First-principles data

According to Tsu-Esaki tunnelling with the PBEsol/HSE06 barrier and PBEsol band mass, TiN on 1.8 nm HfO2 and 0.7 nm SiO2, cap plane with 1 Ti, oxygen plane with 2 N has a log10 of the gate leakage current density of -2.41 A/cm².